Calculated properties

formula & symmetry & system & theory & remark & result \\
\hline
abstraction reaction CH$_{3}$ + Al(N(CH$_{3}$)$_{2}$)3 → Al(CH$_{3}$NCH$_{2}$)(N(CH$_{3}$)$_{2}$)2 + CH$_{4}$ (gas phase) & - & - & ωB97M-V//ωB97X-D3(BJ) & - & reaction enthalpy at 298 K -61.9 kJ/mol; Gibbs energy of reaction at 100 °C and 1 bar -66.9 kJ/mol; Gibbs energy of reaction at 200 °C and 1 bar -68.3 kJ/mol; Gibbs energy of reaction at 300 °C and 1 bar -69.6 kJ/mol; Gibbs energy of reaction at 400 °C and 1 bar -70.9 kJ/mol \\
the reaction Ir(hfac)(CO)2* → Ir(hfac)(CO)* + CO* on Ir(211) precovered with 4.4 Al per nm² & - & 1.82 nm² cell, hfac: hexafluoroacetylacetonate & RPBE//rev-vdW-DF2 & it may split as it lands & activation barrier from the adsorbed reactant 0.33 eV \\
reaction SiH$_{3}$N(C(CH$_{3}$)(NCH$_{3}$))(CH$_{3}$)* → Me-amd* + SiH$_{3}$* on Ni/Si-terminated NiSi(010) (axes b < a < c) & - & Me-amd: N,N'-dimethylacetamidinate & harmonic transition-state theory on r²SCAN+rVV10//rev-vdW-DF2 & the same calculation in rev-vdW-DF2 missed its lab check on barriers; it probably has a faster way to split & log10 of the forward rate constant in s⁻¹ (200 °C) 8.5; log10 of the forward rate constant in s⁻¹ (300 °C) 9.2; log10 of the forward rate constant in s⁻¹ (400 °C) 9.8; log10 of the reaction probability per collision from the gas (300 °C) 0.0 \\
rutile germanium dioxide & No. 136 & interstitial calcium diffusion, path: the lowest for long-range travel along one line, charge +2 & r2SCAN & a rival form or path lies close; not checked against measurements & migration volume (positive if pressure raises the barrier) 2.1 Å³; slope of the migration barrier with tensile biaxial strain in the (001) plane -280 meV/%; slope of the migration barrier with tensile strain under uniaxial stress along [100] (minimum over orientations) -127 meV/%; slope of the migration barrier with tensile strain under uniaxial stress along [100] (maximum over orientations) -21 meV/% \\
amorphous In-Ga mixed oxide with a molar In-to-Ga ratio of 1:1 & - & O atom (bonded to 2 In and 1 Ga; 3.20 Å from the defect) at an O vacancy holding one H (charge +1; as H on metal; the missing O was bonded to 1 In and 2 Ga; nearest metals Ga at 1.9 Å, Ga at 1.9 Å, In at 2.4 Å, In at 3.4 Å and Ga at 3.5 Å) & r2SCAN & not checked against measurements; a learned potential made the glass; without the cell's charged background, about 0.2 eV higher per unit of positive charge; with the core hole its sign may differ & initial-state O 1s binding-energy shift (relative to its element's mean in the defect-free film) 0.21 eV; initial-state O 1s binding-energy shift (relative to the same atom without the defect) 0.34 eV \\
H on an interstitial site of the Al-terminated θ-CuAl$_{2}$(001) / N-terminated WC-type TaN(0001) coincidence interface & - & area per solute 1.08 nm², supercell with 3:15 surface cells, rotation angle 15°, in-plane strains in TaN of 0.1% and -3.7% & r2SCAN & not checked against measurements; an idealized interface, with no sites tried inside the TaN; the fracture surfaces are metastable; the conductor would break within itself first & free-surface segregation energy from an interstitial site in bulk CuAl2 (negative if bound) (solute on the CuAl2 fracture surface) -0.77 eV \\
Hf_Nb substitutional defect in amorphous Ni$_{60}$Nb$_{40}$ & - & average over sites & RPBE on r²SCAN geometries & not checked against measurements; a learned potential made the glass; only 2 sites gave a value; sites were chosen for an easy hop of the host's atom & binding energy to a neighbouring Nb vacancy (positive if they attract) 0.12 eV; barrier to hop into a neighbouring Nb vacancy 0.53 eV \\
Ga-doped cubic ZnS (F-43m) with 1.56% of the Zn sites substituted (4.0×10²⁰ cm⁻³) & - & periodic charge-neutral doping, pristine r2SCAN lattice constants, SOC not included & LAK on r²SCAN geometries & not checked against measurements & calculated mean energy of the majority-spin Ga s level in the gap (above the valence band edge) 2.70 eV; calculated bottom of the majority-spin Ga s level in the gap (above the valence band edge) 2.55 eV; calculated top of the majority-spin Ga s level in the gap (above the valence band edge) 2.74 eV; filling of the majority-spin Ga s level in the gap 100 %; share on Ga of the majority-spin Ga s level in the gap 40 % \\
Ge(111) terminated with one H per outermost Ge atom & - & etch step (*Ge)GeCl3 + Cl(g) → *Ge• + GeCl4(g) (Cl• breaking the last Ge-Ge back bond; once the site has reacted with 2 HCl), cell area 1.25 nm² & r²SCAN+rVV10 & - & Ge-Cl distance at the transition state (a bond that the reaction forms) 2.99 Å; Ge-Ge distance at the transition state (a bond that the reaction breaks) 2.59 Å; lower bound on the transition state's imaginary frequency 149 cm-1 \\
gaseous Ti(NH2)3 & - & name: triamidotitanium & binary-encounter-Bethe (BEB) theory on G0W0 levels//ωB97X-D3(BJ) & not checked against measurements & total electron-impact ionization cross section at 8 eV 0.105 Å²; total electron-impact ionization cross section at 10 eV 0.455 Å²; total electron-impact ionization cross section at 12 eV 1.38 Å²; total electron-impact ionization cross section at 15 eV 3.01 Å²; total electron-impact ionization cross section at 20 eV 5.81 Å²; total electron-impact ionization cross section at 30 eV 9.51 Å² \\
C on O's site with added H near the interface of amorphous SiO2 on β-Ga2O3(-201) & - & distance into β-Ga$_{2}$O$_{3}$ from interface 1: 3.2 Å & r2SCAN & one site in one model; includes a wider rearrangement of the stack; an unsure charge correction; the passivant doesn't stay bonded at the defect; its depth differs with its charge; not checked against measurements & passivation reaction energy (negative if exothermic) exchanging atoms with H2 molecules (Fermi level at mid-gap of β-Ga2O3) -2.29 eV \\
surface reaction CH$_{3}$OH* → CH$_{2}$OH* + H* over Ru(10-15) in the presence of 1.8 adsorbed acac groups per nm² & - & 1.69 nm² cell, acac: acetylacetonate & harmonic transition-state theory on optB88-vdW//rev-vdW-DF2 & the same calculation in rev-vdW-DF2 missed its lab check on clean surfaces' barriers; any barrier to entering the layer is left out & log10 of the reaction probability per collision from the gas (300 °C, if the layer doesn't block it) -0.1 \\
zinc-blende ZnSe & F-43m & vacancy of Zn, in its lowest form at each charge & HSEsol & not checked against measurements & relaxation volume (charge 0) -1.2 Å³; slope of the formation energy with tensile biaxial strain in the (001) plane (charge 0, minimum over orientations) -29 meV/%; slope of the formation energy with tensile biaxial strain in the (001) plane (charge 0, maximum over orientations) 71 meV/%; slope of the formation energy with tensile strain under uniaxial stress along [110] (charge 0, minimum over orientations) -15 meV/%; slope of the formation energy with tensile strain under uniaxial stress along [110] (charge 0, maximum over orientations) 62 meV/% \\
reaction of adsorbed Si$_{2}$H$_{6}$ with adsorbed Cl to give adsorbed SiH$_{3}$SiH$_{2}$ and adsorbed HCl on Rh(211) pre-covered with 5.6 Cl atoms per nm² & - & A = 1.07 nm² & rev-vdW-DF2 & not checked against measurements; an adsorbed state may be short-lived; only a state on top of the layer, and a chemisorbed one may have been missed; it may split as it lands; a bond is so stretched that an adsorbate may be little more than its pieces & reaction energy (each species adsorbed separately) -1.51 eV \\
amorphous In$_{2}$O$_{3}$ & - & O atom (bonded to 3 In; to 4 In without the defect; 3.40 Å from the defect) at an O vacancy (charge 0; the missing O was bonded to 3 In; nearest metals In at 1.8 Å, In at 2.0 Å, In at 2.6 Å, In at 3.5 Å and In at 3.8 Å) & r2SCAN & not checked against measurements; a learned potential made the glass; the structure isn't a minimum in HSE06; with the core hole its sign may differ & initial-state O 1s binding-energy shift (relative to its element's mean in the defect-free film) -0.78 eV; initial-state O 1s binding-energy shift (relative to the same atom without the defect) -0.15 eV \\
hexagonal lanthanum oxide & No. 164 & Ti$_{La}$, charge +2, spin 1/2, about Cs symmetry, nucleus: O with 5 La at 2.67 to 2.81 Å and 4 O at 2.96 to 2.97 Å, with the most spin & r²SCAN on HSE06 geometries & in a test radical the isotropic part was over 25% off the all-electron value & isotropic ¹⁷O hyperfine coupling a -88.4 MHz; axial ¹⁷O hyperfine coupling b (A∥ = a + 2b) -116 MHz \\